Calculated properties

Calculations on the breaking of the Ge-Si bond in a cluster model of SiGe, Ge(OH)3-SiH3, on reaction with NH2O⁻ in the aqueous phase (1 M etchant, 3 more waters treated explicitly, associative channel) with r2SCAN-D4/SMD//B3LYP-D4 (remark: this method missed its lab check; B3LYP-D4 and ωB97M-V disagree, so the saddle may be misplaced; ωB97M-V's barriers for Ge and SiGe are far above those from measured etch rates) yield a ΔG‡ at 25 °C (maximum rise in G from the reactants or any prior minimum) of 105.9 kJ mol⁻¹ and a log10 of the reaction rate per bond in 1/s from the Eyring equation at 25 °C with 1 M etchant of -5.8. Calculations on the aqueous cleavage of the Si-O bond of Si(OSiH3)F2-OSiH3 (a cluster model of SiO2) by water (4 further explicit waters, in pure water, an alternative to the lowest path found, associative path) with PBE0-D3(BJ)/SMD//B3LYP-D4 (remark: this method missed its lab check) yield a ΔG‡ at 25 °C (maximum rise in G from the reactants or any prior minimum) of 53.3 kJ mol⁻¹. With ωB97M-V/SMD//B3LYP-D4, we obtain for the aqueous cleavage of the Si-P bond of SiH2(OH)-PH2 (a cluster model of phosphorus-doped silicon) by HF with H3O⁺ (1 mol dm⁻³ preassociated etchant, 3 further water molecules treated explicitly, direct adduct-free route, not the lowest-lying one located) (remark: this method missed its lab check; rough, as a constrained structure stands in for a saddle) a ΔG‡ at 25 °C (maximum rise in G from the reactants or any prior minimum) of 78.5 kJ mol⁻¹. Calculations on the aqueous oxidation of the Si-Si bond of SiH(NH2)2-SiH3 (a cluster model of silicon-rich nitride) by H2O2 (with 3 extra water molecules treated explicitly, 1 mol L⁻¹ etchant, oxidation via a multistep mechanism) with PBE0-D3(BJ)/SMD//B3LYP-D4 (remark: this method missed its lab check; rough, as its top isn't a saddle) yield a ΔG‡ at 25 °C (maximum rise in G from the reactants or any prior minimum) of 54.5 kJ mol⁻¹ and a log10 of the reaction rate per bond in 1/s from the Eyring equation at 25 °C with 1 M etchant of 3.3. Calculations on the aqueous cleavage of the Si-O bond of Si(OH)2F-OSi(OH)3 (a cluster model of SiO2) by H3PO4 (no further explicit waters, etchant at 1 mol/L, an alternative to the lowest path found, associative path) with PBE0-D3(BJ)/SMD//B3LYP-D4 (remark: this method missed its lab check) yield a ΔG‡ at 25 °C (maximum rise in G from the reactants or any prior minimum) of 67.4 kJ mol⁻¹. With r2SCAN-D4/SMD//B3LYP-D4, we obtain for the aqueous-phase oxidation of SiH2(OH)-GeH3 (a cluster representing SiGe) at the Si-Ge bond by the ClO⁻ ion (concerted oxidation with 3 additional explicit waters, etchant concentration 1 mol L⁻¹) (remark: this method missed its lab check; only the oxidant's O transfer was searched, and its Cl transfer may be much faster; ωB97M-V's barriers for Ge and SiGe are far above those from measured etch rates) a ΔG‡ at 25 °C (maximum rise in G from the reactants or any prior minimum) of 31.4 kJ mol⁻¹ and a log10 of the reaction rate per bond in 1/s from the Eyring equation at 25 °C with 1 M etchant of 7.3. Calculations on the reaction in water of the HF2⁻ anion with the silicon nitride model compound SiF3-NHSi(NH2)3 to break the Si–N bond (1 M etchant, 3 more waters treated explicitly, associative channel) with PBE0-D3(BJ)/SMD//B3LYP-D4 (remark: this method missed its lab check; another path, with a much lower barrier, may be taken instead; ωB97M-V's Si-N barriers are far below those from measured etch rates) yield a ΔG‡ at 25 °C (maximum rise in G from the reactants or any prior minimum) of 38.2 kJ mol⁻¹ and a log10 of the reaction rate per bond in 1/s from the Eyring equation at 25 °C with 1 M etchant of 6.1. Calculations on H3PO4-mediated Si–O bond scission in the SiO2 model cluster Si(OH)2F-OSiH3 in water (associative alternative to the lowest reaction path identified, at 1 M etchant with 6 more explicit waters) with ωB97M-V/SMD//B3LYP-D4 (remark: this method missed its lab check) yield a ΔG‡ at 25 °C (maximum rise in G from the reactants or any prior minimum) of 66.2 kJ mol⁻¹. With DLPNO-CCSD(T)/CBS//B3LYP-D4 plus ωB97M-V/SMD solvation, we obtain for the aqueous oxidation of the Si-H bond of SiH(CH3)2-H (a cluster model of hydrogen-rich SiC or SiCO) by HO2⁻ (3 further explicit waters, etchant at 1 mol/L, an alternative to the lowest path found, multistep oxidation) (remark: this method missed its lab check) a ΔG‡ at 25 °C (maximum rise in G from the reactants or any prior minimum) of 73.9 kJ mol⁻¹. Calculations on the aqueous-phase water attack that cleaves the Si-C bond of a low-k carbon-doped oxide model (the Si(CH3)(OH)2-CH3 cluster) (3 additional explicit water molecules, pure water, direct pathway without an adduct, not the lowest path found) with ωB97M-V/SMD//B3LYP-D4 (remark: this method missed its lab check) yield a ΔG‡ at 25 °C (maximum rise in G from the reactants or any prior minimum) of 221.9 kJ mol⁻¹. With PBE0-D3(BJ)/SMD//B3LYP-D4, we obtain for the breaking of the Si-N bond in a cluster model of SiBN, Si(NH2)3-NHBH2, on reaction with HF2⁻ in the aqueous phase (1 M etchant, 3 more waters treated explicitly, associative channel) (remark: this method missed its lab check; probably overstates the barrier, as another protonated group would leave first; ωB97M-V's Si-N barriers are far below those from measured etch rates) a ΔG‡ at 25 °C (maximum rise in G from the reactants or any prior on- or off-path minimum) of 76.6 kJ mol⁻¹ and a log10 of the reaction rate per bond in 1/s from the Eyring equation at 25 °C with 1 M etchant of -0.6. With LC-ωPBE-D3(BJ)/SMD//B3LYP-D4, we obtain for OH⁻-induced splitting of the Ge–N bond in the oxidized germanium nitride surface model GeF3-NHGe(OH)3 under aqueous conditions (associative alternative to the lowest reaction path identified, at 1 M etchant with 3 more explicit waters) (remark: this method missed its lab check; rough, as a constrained structure stands in for a saddle) a ΔG‡ at 25 °C (maximum rise in G from the reactants or any prior minimum) of 41.7 kJ mol⁻¹. With ωB97M-V/SMD//B3LYP-D4, we obtain for the aqueous cleavage of the Si-O bond of SiF3-OHf(OH)3 (a cluster model of a silicate of Hf) by F⁻ (3 further explicit waters, etchant at 1 mol/L, associative path) (remark: this method missed its lab check; the metal has fewer neighbors than in many solids, so may react far more easily than its film; the metal may hold too few waters; forms with a further bridge, which can be much lower, were left out) a ΔG‡ at 25 °C (maximum rise in G from the reactants or any prior minimum) of 42.7 kJ mol⁻¹ and a log10 of the reaction rate per bond in 1/s from the Eyring equation at 25 °C with 1 M etchant of 5.3. Calculations on the aqueous cleavage of the Ge-Ge bond of Ge(OGeH3)2(GeH3)-GeH3 (a cluster model of germanium under its native oxide) by F⁻ (3 further explicit waters, etchant at 1 mol/L, direct path with no adduct) with LC-ωPBE-D3(BJ)/SMD//B3LYP-D4 (remark: this method missed its lab check; ωB97M-V's barriers for Ge and SiGe are far above those from measured etch rates) yield a ΔG‡ at 25 °C (maximum rise in G from the reactants or any prior minimum) of 136.5 kJ mol⁻¹ and a log10 of the reaction rate per bond in 1/s from the Eyring equation at 25 °C with 1 M etchant of -11.1. With ωB97M-V/C-PCM//B3LYP-D4, we obtain for HF-induced Hf–O bond scission in HfF3-OSi(OH)3 (a cluster representing hafnium silicate) in water (3 additional explicit water molecules, 1 M etchant, pathway in which the metal first binds the incoming group) (remark: this method missed its lab check; the metal has fewer neighbors than in many solids, so may react far more easily than its film; the metal may hold too few waters; ωB97M-V's barriers on metals are below measured ones; forms with a further bridge, which can be much lower, were left out) a ΔG‡ at 25 °C (maximum rise in G from the reactants or any prior minimum) of 23.6 kJ mol⁻¹ and a log10 of the reaction rate per bond in 1/s from the Eyring equation at 25 °C with 1 M etchant of 8.7. Calculations on the aqueous cleavage of the Si-H bond of Si(GeH3)3-H (a cluster model of SiGe) by acid hydrolysis with H3O⁺ (3 further explicit waters, etchant at 1 mol/L, direct path with no adduct) with PBE0-D3(BJ)/SMD//B3LYP-D4 (remark: this method missed its lab check; probably too high, as the hydronium must stay beside the bond) yield a ΔG‡ at 25 °C (maximum rise in G from the reactants or any prior minimum) of 134.5 kJ mol⁻¹ and a log10 of the reaction rate per bond in 1/s from the Eyring equation at 25 °C with 1 M etchant of -10.8.